Simulation summary

We ran r²SCAN+U on trigonal V2Ba2F11 [P3_2] and found that its spacing between the uppermost valence band and the next one of like spin is 0.00 eV and its ΔE to VB top of opposite spin is 2.21 eV. We ran DFT (r2SCAN) on tetragonal InCa2SbN [P4/mmm] (remark: metallic, and in good metals electrons carry most of the heat) and found that its ratio of bulk modulus to shear modulus is 1.46, its speed of sound (longitudinal) is 4.90 km s⁻¹, its transverse wave speed cT is 2.94 km s⁻¹, its average speed of sound is 3.25 km s⁻¹, its θ_Debye is 344 K and its glass limit of κ_lat is 0.76 W/(m K). We ran r²SCAN + spin-orbit coupling on triclinic C15H18O2 [P-1] and found that its r2SCAN band gap with spin-orbit coupling is 2.77 eV. When FeSe2O5 [Pbcn] is calculated with r²SCAN+U, the average atomic basin volume of iron from Bader analysis is 9.9 Å^3, the average atomic basin volume of selenium from Bader analysis is 14.4 Å^3 and the average atomic basin volume of oxygen from Bader analysis is 14.5 Å^3. We ran r²SCAN+U on triclinic calcium ferrate(IV) [P-1] and found that its spacing between the uppermost valence band and the next one of like spin is 0.27 eV. When Cr2Mn21C6 [P1] is calculated with DFT (r2SCAN), the mean net atomic charge of Cr from Bader analysis is 0.50 e, the mean net atomic charge of Mn from Bader analysis is 0.39 e and the mean net atomic charge of C from Bader analysis is -1.54 e. We ran DFT (r2SCAN) on Fr2Np2O7 [C2/m] and found that its electron band mass is 3.80 m_e. When rhombohedral Nb3ZrMg4N8 [R-3m] is calculated with DFT (r2SCAN), the imaginary dielectric function ε2 (interband only) at 0.5 eV is 20, the imaginary dielectric function ε2 (interband only) at 0.75 eV is 3.9, the imaginary dielectric function ε2 (interband only) at 1 eV is 1.3, the imaginary dielectric function ε2 (interband only) at 1.25 eV is 0.48, the imaginary dielectric function ε2 (interband only) at 1.5 eV is 0.25 and the imaginary dielectric function ε2 (interband only) at 2 eV is 0.21. When Y2Pt3AuAl4 [P-4m2] is calculated with DFT (r2SCAN), the bare Drude plasma energy is 4.99 eV, the smallest principal value of unscreened ħω_p is 3.36 eV, the first (lowest) plasmon energy is 14.91 eV, the −ε1/ε2 at 633 nm is 0.67, the fraction of incident sunlight absorbed by an opaque specimen is 34 % and the daylight transmission at 10 nm thickness is 36 %. We ran DFT (r2SCAN) on orthorhombic SnCaGe [Cmcm] and found that its ε′(633 nm) is -9.9 and its imaginary part of the dielectric function at 633 nm is 18. We ran DFT (r2SCAN) on orthorhombic Sc4AsS3 [Cmmm] and found that its As-site Vzz is 0.28 ×10²¹ V/m², its ηQ(As) is 0.25, its absolute value of eQV_zz/h at the arsenic nucleus is 2.12 MHz and its As NQR frequency ν_NQR (highest line) is 1.07 MHz. We ran DFT (r2SCAN) on Ti2Ni3Zn [P-3m1] and found that its d ln M/d ln V is 20.8 and its bulk modulus is 172 GPa.